{"formula": "Cr3Fe2Pt", "sg": "P3m1", "xc": "SCAN", "remark": "doubtful", "electronic density of states near the Fermi level (within about 0.2 eV) [states/eV per atom]": 0.857, "spin polarisation in the vicinity of the Fermi level [%]": -8.40, "largest atomic spin magnetic moment [μB]": 3.074}
{"formula": "Nb4Ag3", "sg": "P6/mmm", "xc": "DFT-LDA", "electronic density of states near the Fermi level (within about 0.2 eV) [states/eV per atom]": 0.991}
{"formula": "CaPtSb2", "sg": "P4/nmm", "xc": "r2SCAN meta-GGA", "electronic density of states near the Fermi level (within about 0.2 eV) [states/eV per atom]": 0.396}
{"formula": "Y2Mn2Ga2Ge", "sg": "C2/m", "xc": "r2SCAN meta-GGA", "electronic density of states near the Fermi level (within about 0.2 eV) [states/eV per atom]": 0.634}
{"formula": "WPd2Se6", "sg": "C2/m", "xc": "r2SCAN-L", "electronic density of states near the Fermi level (within about 0.2 eV) [states/eV per atom]": 0.661}
{"formula": "Nb2TaMo", "sg": "Fm-3m", "case": "on the lattice of Nb2WMo", "xc": "DFT-LDA", "electronic density of states near the Fermi level (within about 0.2 eV) [states/eV per atom]": 0.974, "Fermi velocity averaged over the Fermi surface [10⁵ m/s]": 6.407}
{"formula": "Ru3PtNiAl5", "sg": "P4mm", "case": "+4.5% shear strain between [001] and [100]", "xc": "HSE06 hybrid DFT", "electronic density of states near the Fermi level (within about 0.2 eV) [states/eV per atom]": 0.220, "E_strained − E_unstrained [meV atom⁻¹]": 9.235, "σ_shear [GPa]": 5.023}
{"formula": "CrCo3S4", "sg": "P-43m", "case": "-1% biaxial strain in the (001) plane", "xc": "optB88-vdW", "remark": "doubtful: the average over energy may be far from the value at the Fermi level itself, and can even change the other way", "electronic density of states near the Fermi level (within about 0.2 eV) [states/eV per atom]": 0.938}
{"formula": "Ba2AlO4", "sg": "I4/mmm", "xc": "r2SCAN meta-GGA", "electronic density of states near the Fermi level (within about 0.2 eV) [states/eV per atom]": 1.041}
{"formula": "Sc2Ru6B", "sg": "Fm-3m", "xc": "DFT-LDA", "electronic density of states near the Fermi level (within about 0.2 eV) [states/eV per atom]": 1.394}
{"formula": "NbS", "sg": "I4_1md", "xc": "LDA (VWN)", "electronic density of states near the Fermi level (within about 0.2 eV) [states/eV per atom]": 0.578, "Fermi velocity averaged over the Fermi surface [10⁵ m/s]": 4.521}
{"formula": "Co2CuIn2", "sg": "I4/mmm", "xc": "vdW-DF-cx+SOC", "remark": "doubtful", "electronic density of states near the Fermi level (within about 0.2 eV) [states/eV per atom]": 0.895}
{"formula": "WIr5", "sg": "Amm2", "xc": "DFT-LDA", "electronic density of states near the Fermi level (within about 0.2 eV) [states/eV per atom]": 0.795}
{"formula": "BaCuZn3", "sg": "Pm-3m", "case": "on the lattice of BaPtZn3", "xc": "DFT (PBEsol)", "electronic density of states near the Fermi level (within about 0.2 eV) [states/eV per atom]": 0.621, "arithmetic mean of the Voigt and Reuss shear moduli [GPa]": 21.44, "Hill-averaged Young's modulus [GPa]": 53.66, "C11 [GPa]": 98.24, "C12 [GPa]": 4.83, "C44 [GPa]": 11.96}
{"formula": "Ge3Si2C", "sg": "P3m1", "case": "+4.5% shear strain between [11-20] and [0001]", "xc": "MS1", "electronic density of states near the Fermi level (within about 0.2 eV) [states/eV per atom]": 0.080}
{"formula": "BaAg2PbSi", "sg": "I4mm", "xc": "DFT-LDA", "electronic density of states near the Fermi level (within about 0.2 eV) [states/eV per atom]": 0.374}
{"formula": "HfNi4Hg", "sg": "F-43m", "xc": "HISS+SOC", "electronic density of states near the Fermi level (within about 0.2 eV) [states/eV per atom]": 0.421}
{"formula": "Nb6FeSb2", "sg": "P-62m", "case": "on the lattice of Zr6FeSb2", "xc": "r2SCAN meta-GGA", "electronic density of states near the Fermi level (within about 0.2 eV) [states/eV per atom]": 0.828}
{"formula": "Ba4Zn3Al", "sg": "Pmm2", "xc": "BEEF-vdW", "electronic density of states near the Fermi level (within about 0.2 eV) [states/eV per atom]": 0.805}
{"formula": "BaIrIn2", "sg": "Cmcm", "xc": "DFT (PBEsol)", "electronic density of states near the Fermi level (within about 0.2 eV) [states/eV per atom]": 0.483}
{"formula": "HfZr2O", "sg": "C2", "xc": "r2SCAN meta-GGA", "electronic density of states near the Fermi level (within about 0.2 eV) [states/eV per atom]": 0.588}
{"formula": "FeCoPtMn5", "sg": "Pmm2", "xc": "r2SCAN meta-GGA", "electronic density of states near the Fermi level (within about 0.2 eV) [states/eV per atom]": 0.992, "spin polarisation in the vicinity of the Fermi level [%]": 33.07, "largest atomic spin magnetic moment [μB]": 3.164}
{"formula": "Zr6GaP2", "sg": "P-62m", "case": "-1.5% biaxial strain in the (0001) plane", "xc": "HSE06 hybrid DFT", "electronic density of states near the Fermi level (within about 0.2 eV) [states/eV per atom]": 0.226, "E_strained − E_unstrained [meV atom⁻¹]": 7.215, "mean in-plane stress σ∥ (positive = tensile) [GPa]": -4.097}
{"formula": "Lu3HfN4", "sg": "Cmmm", "xc": "MS-PBEl", "electronic density of states near the Fermi level (within about 0.2 eV) [states/eV per atom]": 0.128}